Simulation summary

Task: estimate the HSE06 on r²SCAN geometries result for an O atom (bonded to 4 In; 3.01 Å from the defect) at an O vacancy holding one H (charge +1; as H on metal; the missing O was bonded to 3 In and 1 Zn; nearest metals Zn at 1.7 Å, In at 2.2 Å, In at 2.5 Å, In at 2.6 Å and In at 3.4 Å) in amorphous InGaZnO_x (In/Ga/Zn molar ratio 3/1/2) (remark: such values missed their lab check; a learned potential made the glass; includes a lasting rearrangement of the glass).
Answer: ¹⁷O quadrupolar coupling constant C_Q 1.43 MHz

Q: What does HSE06 on r²SCAN geometries give for an O atom (bonded to 2 In and 1 Zn at 1.89 to 2.14 Å) in InGaZnO4 (amorphous, quench rate = 3 K/ps) (sample 4, generated by quenching, no defect introduced) (remark: such values missed their lab check; a learned potential made the glass)?
A: The ¹⁷O quadrupolar coupling constant C_Q is 5.68 MHz.